First-principles data

crystal & symmetry & method & net magnetic moment [μB/atom] \\
\hline
AuRhSr2 & Fm-3m & r2SCAN & 0.00 \\